First-principles data

| Crystal | Space group | Case | Functional | Density of states within about 0.4 eV of the Fermi level [states/eV per atom] |
|---|---|---|---|---|
| silver lead oxide Ag5Pb2O6 | #162 | In substituting for Pb, 1 in 4 | PBEsol | 0.078 |